| formula | space group | system | method | remark | result | experimental value |
|---|---|---|---|---|---|---|
| Hf3O8Ti | P-4m2 | - | r²SCAN | - | volume per atom 11 A^3/atom | - |
| CdO4SnZn2 | Imm2 | - | LMBJ | - | computed smallest valence-to-conduction band gap at the same k-point 2.453 eV | - |
| AlCr2Mn3 | P4/mmm | +1.5% (100) biaxial strain | GGA-PBEsol | - | density of electronic states g(E) within roughly 0.2 eV on either side of the Fermi level 0.698 states/eV per atom; strain energy per atom 7.212 meV per atom; direction-averaged in-plane stress σip (positive for tension) 6.985 GPa | - |
| Cr6PdRu | Pm-3 | - | GGA-PBEsol | - | E_f 0.1 eV/atom | - |
| F6GaH6InN2 | Cm | +2% (001) biaxial strain, out-of-plane dimension fixed | PET-OMat-S+D3(BJ) (machine-learned potential) | - | strain energy per atom 2.263 meV per atom; direction-averaged in-plane stress σip (positive for tension) 1.705 GPa | - |
| AuRhSb2Ta12 | Pmm2 | +1.6% (001) biaxial strain, out-of-plane dimension fixed | HSE | - | density of electronic states g(E) within roughly 0.4 eV on either side of the Fermi level 0.589 states/eV per atom; strain energy per atom 14.42 meV per atom; direction-averaged in-plane stress σip (positive for tension) 7.761 GPa | - |
| Cd2Zn2SeTe3 | P3m1 | - | MACE-MPA-0 (machine-learned potential) | - | bulk modulus B 40 GPa | - |
| FeMn2Pd9 | P-3m1 | - | PET-OMat-S (machine-learned potential) | - | bulk modulus B 149 GPa | - |
| alpha-Y2Si2O7 | P-1 | -0.5% uniaxial strain along [001] | r²SCAN | - | longest Y–neighbour distance in the first coordination sphere 2.732 angstrom; average transverse strain 0.131 % | - |
| InGaPAs | Pmn21 | - | GGA-PBEsol | - | computed smallest valence-to-conduction band gap at the same k-point 0.466 eV | - |
| Cu2TiN2 | P-3m1 | - | r²SCAN | - | density of electronic states g(E) within roughly 0.2 eV on either side of the Fermi level 0.183 states/eV per atom | - |
| C26H10N4 | P-1 | at 4 GPa | HSE06+D3(BJ) | doubtful: differences from other cells or methods may come from unequal k-meshes, smearings or other settings | computed VBM–CBM gap 0.9 eV | - |
| In2S3 | Cc | ε = -4.5% along [010], all other strain components zero | r²SCAN | - | electron band mass 0.22 mₑ | - |
| OSr2Te | P4/nmm | - | r²SCAN | - | electron band mass 0.36 mₑ | - |
| Cr3N4Nb4W | Amm2 | ε = +1% along [100], all other strain components zero | MACE-MPA-0 (machine-learned potential) | - | strain energy per atom 1.621 meV per atom; uniaxial stress (+ tensile, − compressive) 4.425 GPa | - |
| Co3Rh | Imm2 | - | GGA-PBEsol | - | volume per atom 11 A^3/atom | - |
| AlCuMg2Se4 | I-42m | - | r²SCAN | - | electron band mass 0.18 mₑ | - |
| Nb2V2Si3 | C2/m | - | optB88-vdW | - | computed VBM–CBM gap 0.0 eV | - |
| Co13Fe3 | Amm2 | - | MEAM (force field) | - | shear modulus (VRH average) 76.37 GPa; E_VRH 203.4 GPa; Poisson's ratio (Voigt–Reuss–Hill average) 0.331; longitudinal wave velocity of the polycrystalline aggregate 5.929 km s⁻¹; polycrystalline transverse sound velocity 2.977 km s⁻¹; θD^el 443.7 K | - |
| GeSiTe2Y4 | Imma | Imma ordering, 62% unlike pairs | optB88-vdW | doubtful: it includes the strain energy of another functional's geometry | E − E(P2/m ordering) 47.27 meV per atom | - |
| C10H8As3O6Ta | C2 | - | DSH | - | computed VBM–CBM gap 3.7 eV | - |
| FePt2Zn | P4/mmm | +2.4% biaxial strain in the (001) plane, other dimensions held | GGA-PBEsol | - | density of electronic states g(E) within roughly 0.2 eV on either side of the Fermi level 0.488 states/eV per atom; average electron speed at the Fermi level 5.309 10⁵ m/s; near-EF spin polarization -44.55 %; largest single-site spin moment (m_max) 3.038 μB; element-resolved orbital moment for the most magnetic element 0.067 μB; strain energy per atom 21.78 meV per atom | - |
| O3SbTi | R3m | - | MACE-MPA-0 (machine-learned potential) | - | bulk modulus B 95 GPa | - |
| BaMg2Au3 | P4/mmm | - | MVS | - | computed VBM–CBM gap 0.0 eV | - |
| HP1-SiS2 | P21/c | - | PBEsol0 | - | computed VBM–CBM gap 4.9 eV | - |
| CdBH5 | C2/c | -1.5% biaxial strain in the (001) plane, other dimensions held | SOGGA | - | electron band mass 0.58 mₑ | - |
| monoclinic O3Sc2 | - | under 1.5 GPa pressure | HSE | - | computed VBM–CBM gap 5.3 eV | O3Sc2 (bixbyite, Ia-3) at ambient pressure: band gap 6.3 eV |
| Au4Se5Si2Te | Cm | - | r²SCAN | - | volume per atom 27 A^3/atom | - |
| Sb2Te3 | I4_1md | - | GGA-PBEsol | without LO-TO splitting | ω_max(Γ) 167 cm-1 | Sb2Te3 (rhombohedral): highest zone-centre phonon 165 cm⁻¹ (A1g mode) |
| CsLi3Se12Ta4 | Im-3 | - | MACE-MPA-0 (machine-learned potential) | - | longitudinal wave velocity of the polycrystalline aggregate 3.493 km s⁻¹; polycrystalline transverse sound velocity 1.907 km s⁻¹; θD^el 220.4 K | - |
| CoPd2Ti | P4/mmm | lattice fixed to that of HfPd2Co | GGA-PBEsol | - | element-resolved orbital moment for the most magnetic element 0.064 μB | - |
| AlB2-type TaB2 | P6/mmm | -1% uniaxial strain along [0001] | DFT-LDA | - | computed VBM–CBM gap 0.0 eV | unstrained TaB2 (P6/mmm): band gap 0 eV (metallic, no gap) |